Q: What does PET-MAD-S 1.6 (machine-learned potential) give for Pb replacing Sc in rhombohedral AlScN₂ [No. 166] (in-plane biaxial strain of +2%, (0001) orientation (pseudocubic {111}), 1-in-8 substitution)?
A: The energy of substitution is 7.64 eV.

Q: What does r²SCAN give for In replacing Pt in trigonal PtSeTe [No. 156] (site fraction 1/9)?
A: The DOS near EF (about ±0.4 eV) is 0.203 states/eV per atom.

Task: estimate the AM05 result for NaI [Fm-3m].
Answer: calculated electronic band gap 3.68 eV
In experiments on NaI (Fm-3m), the band gap is 5.9 eV (rock salt, mostly low-temperature values).

Q: What does GGA-PBE give for orthorhombic NbBi₂Li₄SbO₁₂ [No. 44]?
A: The average volume per atom is 15.5 Å³/atom.